HSE06 hybrid DFT predicts that Zn on Al's site near the interface of amorphous Al2O3 on amorphous InGa3Zn2O8 (0.2 Å into the amorphous InGa3Zn2O8 from interface 1, at a site bonded to 5 O) (remark: one site in one model) has a net spin magnetic moment in charge state 0 of 1 Bohr magnetons, a Zn–O bond length, the shortest bond of the Zn atom, in charge state 0 of 1.874 Å, a partial charge of the zinc atom from intrinsic atomic orbitals, charge state 0 of 1.55 e and a Hirshfeld spin population of the most spin-polarized atom, O, charge state 0 of 0.52 Bohr magnetons.
HSE06-D3(BJ) on r2SCAN+rVV10 geometries predicts that one P atom on free-standing monolayer h-BN with an O-substituted single B vacancy (its 3 rim atoms replaced by O) (at the transition state for passing through) (remark: bonds of the sheet break open) has a total m_spin of 1 Bohr magnetons and a computed Γ–Γ electronic gap with 71 membrane atoms per supercell of 2.33 eV.
HSE06 hybrid DFT predicts that C on Ga's site with added H near the interface of Al2O3 on GaN(0001) (3.3 Å into the GaN from interface 1, the Ga face, (0001), of GaN against Al2O3) (remark: one site in one model) has a net spin magnetic moment in charge state 0 of 0.00 Bohr magnetons.
HSE06 hybrid DFT gives N-vacancy defect near the interface between Si3N4 and Si(111) (5.4 Å into the amorphous Si3N4 from interface 1, at a site bonded to 3 Si) (remark: one site in one model) a net spin magnetic moment in charge state 0 of 1 Bohr magnetons, a shortest Si–Si internuclear distance across the vacancy with defect charge q = 0 of 2.45 Å and a Hirshfeld spin population of the most spin-polarized atom, Si, charge state 0 of 0.52 Bohr magnetons.
HSE06 hybrid DFT predicts that interstitial O near the a-ZrO2/a-Al2O3 interface (0.9 Å into the amorphous Al2O3 from interface 1, bonded to 2 Al + 1 Zr at charge +2, bonded to 3 Al at charge -2) (remark: one site in one model; the defect moves or rebonds away from this site) has a net spin magnetic moment in charge state +2 of 0.00 Bohr magnetons, an O–Al bond length, the shortest bond of the O atom, in charge state +2 of 1.747 Å and a partial charge of the oxygen atom from intrinsic atomic orbitals, charge state +2 of -0.83 e.
r2SCAN+rVV10 gives one Ar atom on free-standing monolayer 1H-MoS2 with a vacancy of one Mo and three of its S neighbours (cut from the upper face) (in its physisorption well on the way out below) (remark: the defect has reconstructed, with an atom moved to another site) a total m_spin of 0.00 Bohr magnetons.
HSE06 hybrid DFT predicts that a V_O–H complex near the o-Hf0.5Zr0.5O2(100)/a-Al2O3 interface (0.7 Å into the amorphous Al2O3 from interface 1) (remark: one site in one model; the passivant doesn't stay bonded at the defect; its depth differs with its charge) has a net spin magnetic moment in charge state +3 of 0.00 Bohr magnetons, a H–O bond length, the shortest bond of the H atom, in charge state +3 of 0.998 Å and a partial charge of the hydrogen atom from intrinsic atomic orbitals, charge state +3 of 0.38 e.
HSE06 hybrid DFT predicts that an O vacancy with added H near the interface of SiO2 on the polar faces of 4H-SiC (0.7 Å into the amorphous SiO2 from interface 2, the C face, (000-1), of 4H-SiC against SiO2) (remark: one site in one model) has a net spin magnetic moment in charge state 0 of 1 Bohr magnetons, a H–C bond length, the shortest bond of the H atom, in charge state 0 of 1.096 Å, a partial charge of the hydrogen atom from intrinsic atomic orbitals, charge state 0 of 0.21 e and a Hirshfeld spin population of the most spin-polarized atom, Si, charge state 0 of 0.68 Bohr magnetons.
HSE06 hybrid DFT predicts that the near-interfacial Pt_Si defect with H incorporated in SiO2-on-Si(001) (3.6 Å into the Si from interface 1) (remark: one site in one model) has a net spin magnetic moment in charge state -2 of 1 Bohr magnetons and a Hirshfeld spin population of the most spin-polarized atom, Pt, charge state -2 of 0.24 Bohr magnetons.
HSE06 hybrid DFT gives an As monovacancy near the interface of HfO2-capped, In-terminated InAs(001) (8.1 Å into the InAs from interface 1, the upper cation-terminated (001) face of InAs against HfO2, at a site bonded to 4 In) (remark: one site in one model) a net spin magnetic moment in charge state -3 of 0.00 Bohr magnetons and a shortest In–In internuclear distance across the vacancy with defect charge q = -3 of 2.85 Å.
HSE06 hybrid DFT gives Ge on Si's site near the interface of pseudomorphic Si0.75Ge0.25 on Si(001) (0.7 Å into the Si from interface 1, at a site bonded to 4 Si) (remark: one site in one model) a net spin magnetic moment in charge state 0 of 0.00 Bohr magnetons, a Ge–Si bond length, the shortest bond of the Ge atom, in charge state 0 of 2.391 Å and a partial charge of the germanium atom from intrinsic atomic orbitals, charge state 0 of -0.09 e.
HSE06+D3(BJ) gives V_W in the near-interface region of amorphous HfO2 on a WSe2 monolayer (3.2 Å into the monolayer WSe2 from interface 1, at a site bonded to 6 Se) (remark: one site in one model; the carrier is trapped on other atoms nearby; a broken-symmetry spin state) a net spin magnetic moment in charge state -4 of 0.00 Bohr magnetons, a shortest Se–Se internuclear distance across the vacancy with defect charge q = -4 of 3.17 Å and a Hirshfeld spin population of the most spin-polarized atom, W, charge state -4 of 0.54 Bohr magnetons.
HSE06 hybrid DFT gives V_Si near the HfSiO4/Si(001) interface (3.1 Å into the Si from interface 1, the upper (001) face of Si against HfSiO4, at a site bonded to 4 Si) (remark: one site in one model; the defect moves or rebonds away from this site) a net spin magnetic moment in charge state -1 of 1 Bohr magnetons, a shortest Si–Si internuclear distance across the vacancy with defect charge q = -1 of 2.36 Å and a Hirshfeld spin population of the most spin-polarized atom, Si, charge state -1 of 0.13 Bohr magnetons.
HSE06 hybrid DFT predicts that near-interface H interstitial in SiO2/Ge(001) (5.6 Å into the amorphous SiO2 from interface 2, bonded to 1 O at charge +1, bonded to 1 Si at charge -1) (remark: one site in one model) has a net spin magnetic moment in charge state 0 of 1 Bohr magnetons, a partial charge of the hydrogen atom from intrinsic atomic orbitals, charge state 0 of 0.00 e and a Hirshfeld spin population of the most spin-polarized atom, H, charge state 0 of 0.72 Bohr magnetons.
HSE06 hybrid DFT gives a complex of one nitrogen vacancy and 2 fluorine atoms near the interface of SiO2 on the polar surfaces of GaN (1.3 Å into the GaN from interface 1, the Ga face, (0001), of GaN against SiO2) (remark: one site in one model) a net spin magnetic moment in charge state 0 of 1 Bohr magnetons and a Hirshfeld spin population of the most spin-polarized atom, Ga, charge state 0 of 0.56 Bohr magnetons.
HSE06 hybrid DFT gives V_O with 2 added H near the a-HfO2/a-SiO2 interface (0.8 Å into the amorphous SiO2 from interface 1) (remark: one site in one model) a net spin magnetic moment in charge state +1 of 1 Bohr magnetons and a Hirshfeld spin population of the most spin-polarized atom, Hf, charge state +1 of 0.35 Bohr magnetons.
HSE06 hybrid DFT gives a Ge dangling bond (backed by three Ge) near the interface of GeO2 on Ge(111) (0.8 Å into the Ge from interface 2) (remark: one site in one model) a net spin magnetic moment in charge state +1 of 0.00 Bohr magnetons, a nearest-neighbor distance of the Ge atom, to Ge, charge state +1 of 2.409 Å and a partial charge of the germanium atom from intrinsic atomic orbitals, charge state +1 of 0.30 e.
HSE06 hybrid DFT gives a P vacancy with added H near the interface of pseudomorphic In0.5Ga0.5As on InP(001) (2.3 Å into the InP from interface 1) (remark: one site in one model) a net spin magnetic moment in charge state +1 of 1 Bohr magnetons, a H–In bond length, the shortest bond of the H atom, in charge state +1 of 1.953 Å, a partial charge of the hydrogen atom from intrinsic atomic orbitals, charge state +1 of -0.16 e and a Hirshfeld spin population of the most spin-polarized atom, In, charge state +1 of 0.39 Bohr magnetons.
HSE06 hybrid DFT gives interstitial O near the a-HfO2/a-InGaZn4O7 interface (0.5 Å into the amorphous InGaZn4O7 from interface 1, bonded to 1 Ga + 1 In + 2 Zn at charge 0, bonded to 1 Ga + 1 In + 2 Zn at charge -2) (remark: one site in one model; the defect moves or rebonds away from this site) a net spin magnetic moment in charge state -2 of 0.00 Bohr magnetons, an O–Zn bond length, the shortest bond of the O atom, in charge state -2 of 1.925 Å and a partial charge of the oxygen atom from intrinsic atomic orbitals, charge state -2 of -1.05 e.
HSE06 hybrid DFT gives N-vacancy defect near the interface between Si2N2O and Si(001) (0.2 Å into the Si from interface 1, at a site bonded to 3 Si) (remark: one site in one model) a net spin magnetic moment in charge state 0 of 1 Bohr magnetons, a shortest Si–Si internuclear distance across the vacancy with defect charge q = 0 of 2.55 Å and a Hirshfeld spin population of the most spin-polarized atom, Si, charge state 0 of 0.44 Bohr magnetons.
HSE06 hybrid DFT predicts that near-interfacial V_O defect with one H atom added, a-HfO2 on a-Al2O3 (1.9 Å into the amorphous Al2O3 from interface 1) (remark: one site in one model; the passivant doesn't stay bonded at the defect) has a net spin magnetic moment in charge state +3 of 0.00 Bohr magnetons, a H–O bond length, the shortest bond of the H atom, in charge state +3 of 0.964 Å and a partial charge of the hydrogen atom from intrinsic atomic orbitals, charge state +3 of 0.42 e.
HSE06 hybrid DFT predicts that an O vacancy with added F near the interface of SiO2 on relaxed Si0.5Ge0.5(001) (0.0 Å into the amorphous SiO2 from interface 1) (remark: one site in one model; its depth differs with its charge) has a net spin magnetic moment in charge state -1 of 0.00 Bohr magnetons, a F–Si bond length, the shortest bond of the F atom, in charge state -1 of 1.604 Å and a partial charge of the fluorine atom from intrinsic atomic orbitals, charge state -1 of -0.56 e.
HSE06 hybrid DFT predicts that a near-interface Ge vacancy in SiO2/Si0.75Ge0.25(110) (Si0.75Ge0.25 pseudomorphic to Si) (2.9 Å into the Si0.75Ge0.25 from interface 1, at a site bonded to 1 Ge + 3 Si) (remark: one site in one model) has a net spin magnetic moment in charge state 0 of 0.00 Bohr magnetons and a shortest Si-Ge distance across the vacancy in charge state 0 of 2.79 Å.
HSE06 hybrid DFT predicts that a Si vacancy with added 2 H near the interface of amorphous SiO2 on amorphous InGaZnO4 (1.8 Å into the amorphous SiO2 from interface 1) (remark: one site in one model) has a net spin magnetic moment in charge state +1 of 1 Bohr magnetons and a Hirshfeld spin population of the most spin-polarized atom, O, charge state +1 of 0.55 Bohr magnetons.